{"formula": "CsSbSe₂", "sg": "No. 14", "case": "(100) slab, terminated by CsSe over Se, from the bulk band edges", "xc": "HSE06", "ionization potential (IP) [eV]": 4.44}
{"formula": "Te₂SO₇", "sg": "No. 31", "case": "(010) slab, terminated by a half-occupied layer of O over S, 2 O, a half-occupied layer of O and 2 Te, from the bulk band edges", "xc": "r²SCAN+rVV10", "ionization potential (IP) [eV]": 8.55}
{"formula": "Sr₂H₃I", "sg": "No. 164", "case": "(0001) slab, terminated by a half-occupied layer of I over Sr, from the bulk band edges", "xc": "HSE06", "ionization potential (IP) [eV]": 5.24}
{"formula": "Sr2CrNbO6", "sg": "Fm-3m", "case": "(100) surface, ending in Sr2O2 over CrNbO4, from the bulk band edges", "xc": "HSE06", "ionization potential (IP) [eV]": 4.23}
{"formula": "CaAl₂O₄ (monocalcium aluminate)", "sg": "No. 11", "case": "(101) slab, terminated by AlO over AlO₃, from the bulk band edges", "xc": "HSE06", "ionization potential (IP) [eV]": 6.68}
{"formula": "Ba₂CePtO₆", "sg": "No. 225", "case": "(100) slab, terminated by O over 2 Ba, from the bulk band edges", "xc": "HSE06", "ionization potential (IP) [eV]": 4.07}
{"formula": "GaAlN2", "sg": "I-42d", "case": "(102) surface, ending in GaAlN2 over GaAlN2, from the bulk band edges", "xc": "HSE06", "ionization potential (IP) [eV]": 6.73}
{"formula": "Ca₂MgMoO₆", "sg": "No. 14", "case": "(001) slab, terminated by 2 O over MgMo, from the bulk band edges", "xc": "r2SCAN", "ionization potential (IP) [eV]": 6.90}
{"formula": "MnIn2Zr2S6", "sg": "C2/m", "case": "(10-1) surface, ending in 3 S over MnIn2Zr2, from the bulk band edges", "xc": "HSE06", "ionization potential (IP) [eV]": 4.68}
{"formula": "perovskite Mn₂CrSbO₆", "case": "(101) slab, terminated by O over O and O, from the bulk band edges", "xc": "HSE06", "ionization potential (IP) [eV]": 6.70}
{"formula": "Pr3AsS5Cl2", "sg": "Cc", "case": "(010) surface, ending in 2 Cl over 3 Pr, As and 2 S, from the bulk band edges", "xc": "HSE06", "remark": "4f levels left out", "ionization potential (IP) [eV]": 6.17}
{"formula": "weberite-type La₃TaO₇", "case": "(001) slab, terminated by La₂O₃ over 2 O, from the bulk band edges", "xc": "HSE06", "ionization potential (IP) [eV]": 4.84}